GGA-PBEsol predicts that Ta4Co3Ni [Amm2, #38] has a volume of 13.8 Å³/atom. r2SCAN meta-GGA gives Zn3Al2S5Se [R3, #146] (biaxially strained by +1% in the (0001) plane) a volume of 21.5 Å³/atom.